Simulation summary

| crystal | theory | remark | result |
|---|---|---|---|
| Pm-3m ScAl3(100) on R-3m TlSbTe2(10-14) | r²SCAN+rVV10 | this method failed a lab check: work of separation | work of separation 1.51 J m⁻² |
| rhombohedral Sb2Te3(0001) with a monoclinic As2S3(010) overlayer | r²SCAN+rVV10 | - | work of separation 0.272 J m⁻²; smallest cross-interface atomic separation 3.42 Å; dipole-induced potential shift at the interface 0.129 eV |
| β-BiF3(101) with a rhombohedral TlBiS2(0001) overlayer | r²SCAN+rVV10 | - | work of separation 0.339 J m⁻²; smallest cross-interface atomic separation 2.81 Å; dipole-induced potential shift at the interface -0.785 eV |
| rhombohedral NaHoS2(10-14) with a face-centered cubic Au(110) overlayer, fit 3 | r²SCAN+rVV10 | this method failed a lab check: work of separation | work of separation 1.15 J m⁻² |
| cubic K2PtCl6(111) with a face-centered cubic Pb(111) overlayer | r²SCAN+rVV10 | this method failed a lab check: work of separation | work of separation 0.439 J m⁻² |
| cubic LaRu2(111) with a hexagonal HfB2(0001) overlayer | r²SCAN+rVV10 | - | work of separation 4.92 J m⁻²; smallest cross-interface atomic separation 2.26 Å; contact potential 3.43 eV |
| cubic TmMg(110) with a tetragonal MnIr(112) overlayer | r²SCAN+rVV10 | - | work of separation 3.89 J m⁻²; smallest cross-interface atomic separation 2.72 Å; contact potential 0.448 eV |
| monoclinic Ba2Bi2O5(100) with an orthorhombic Cu2ZnSiS4(010) overlayer | r²SCAN+rVV10 | - | work of separation 0.604 J m⁻²; smallest cross-interface atomic separation 1.95 Å; dipole-induced potential shift at the interface 1.16 eV |
| Fm-3m TiN(100) on Fm-3m SnTe(100) | r²SCAN+rVV10 | this method failed a lab check: work of separation | work of separation 0.704 J m⁻² |
| Fm-3m HoAs(100) on I41/amd ThCl4(001) | r²SCAN+rVV10 | this method failed a lab check: work of separation | work of separation 0.505 J m⁻² |
| orthorhombic perovskite SrNbO3(010) with a bcc Cr(100) overlayer | r²SCAN+rVV10 | - | work of separation 3.81 J m⁻²; smallest cross-interface atomic separation 1.99 Å; contact potential 1.84 eV |
| bct In(001) with a tetragonal Hf3Te2(001) overlayer | r²SCAN+rVV10 | - | work of separation 0.485 J m⁻²; smallest cross-interface atomic separation 3.28 Å; contact potential 0.0480 eV |